DFT results

r²SCAN predicts that CuAu$_{12}$Zn$_3$ in P4/mmm, no. 123 has an average net Bader charge per Cu atom of 0.41 e, an average net Bader charge per Au atom of -0.21 e and an average net Bader charge per Zn atom of 0.70 e.
r²SCAN+rVV10 predicts that RbK₂AcI₆ in R3 has an average net Bader charge per Rb atom of 0.84 e, an average net Bader charge per K atom of 0.84 e, an average net Bader charge per Ac atom of 2.07 e and an average net Bader charge per I atom of -0.76 e.
r²SCAN predicts that ZnIn$_2$Ga$_2$ in R$\bar{3}$m, no. 166 has an average net Bader charge per Zn atom of 0.04 e, an average net Bader charge per In atom of 0.07 e and an average net Bader charge per Ga atom of -0.09 e.
r²SCAN gives Sc$_3$O$_3$(AsO$_4$) in R3m, no. 160 an average net Bader charge per Sc atom of 2.11 e, an average net Bader charge per As atom of 2.91 e and an average net Bader charge per O atom of -1.32 e.
r²SCAN+U predicts that Cs$_2$TlMoF$_6$ in Fm$\bar{3}$m, no. 225 has an average net Bader charge per Cs atom of 0.92 e, an average net Bader charge per Tl atom of 0.89 e, an average net Bader charge per Mo atom of 2.14 e and an average net Bader charge per F atom of -0.81 e.
r²SCAN predicts that NaTbSi2O6 in P-1 has an average net Bader charge per Na atom of 0.89 e, an average net Bader charge per Tb atom of 2.29 e, an average net Bader charge per Si atom of 3.33 e and an average net Bader charge per O atom of -1.64 e.
r²SCAN+rVV10 predicts that C$_{18}$H$_{16}$B$_2$F$_8$N$_4$ in P$\bar{1}$, no. 2 has an average net Bader charge per C atom of 0.27 e, an average net Bader charge per H atom of 0.13 e, an average net Bader charge per B atom of 2.51 e, an average net Bader charge per N atom of -1.27 e and an average net Bader charge per F atom of -0.87 e.
r²SCAN gives Rb$_3$OsH$_7$ in P4$_2$/mnm, no. 136 an average net Bader charge per Rb atom of 0.81 e, an average net Bader charge per Os atom of 0.47 e and an average net Bader charge per H atom of -0.41 e.
r²SCAN gives TaNi15Cu4 in P4/mmm an average net Bader charge per Ta atom of 1.37 e, an average net Bader charge per Ni atom of -0.10 e and an average net Bader charge per Cu atom of 0.04 e.
r²SCAN predicts that Y3In5O12 in Ia-3d has an average net Bader charge per Y atom of 2.30 e, an average net Bader charge per In atom of 1.86 e and an average net Bader charge per O atom of -1.35 e.
r²SCAN gives Y$_5$ZrAg$_4$ in P4/mmm, no. 123 an average net Bader charge per Y atom of 1.46 e, an average net Bader charge per Zr atom of -0.98 e and an average net Bader charge per Ag atom of -1.58 e.
r²SCAN gives Sr$_2$MnN$_2$ in C2/m, no. 12 an average net Bader charge per Sr atom of 1.38 e, an average net Bader charge per Mn atom of 0.66 e and an average net Bader charge per N atom of -1.71 e.